Computed values

We ran PBEsol on Ti3Ir2CoInGaAl [Pm] and found that its cell volume per atom is 14.9 Å^3/atom.

When MnAsSe4 [C2/m] is calculated with LDA, the cell volume per atom is 20.7 Å^3/atom.

We ran r2SCAN on Mn$_{2}$Pd$_{3}$Cu [P4/mmm, no. 123] (remark: not the ground state) and found that its cell volume per atom is 14.4 Å^3/atom.

When MgAg2GeSe4 [C2] is calculated with PET-MAD-S 1.6 (machine-learned potential), the cell volume per atom is 25.8 Å^3/atom.

We ran r2SCAN on La$_{2}$AsSe [P4/mmm, no. 123] and found that its cell volume per atom is 29.1 Å^3/atom.

When V$_{7}$Rh [I4/mmm, no. 139] is calculated with PBEsol, the cell volume per atom is 12.9 Å^3/atom.

We ran HSE06 on Ba$_{2}$Pt$_{2}$Ga$_{2}$SnPbGe$_{2}$ [C2, no. 5] and found that its cell volume per atom is 23.9 Å^3/atom.

When Ca3Ni2Ga3 [C2/m] is calculated with PBEsol, the cell volume per atom is 20.4 Å^3/atom.